| crystal | case | functional | rhodium–phosphorus distance [Å] |
|---|---|---|---|
| gaseous Rh(PF3)⁻ | singlet, anion of: (trifluorophosphine)rhodium | ωB97X-D3(BJ) | 1.986 |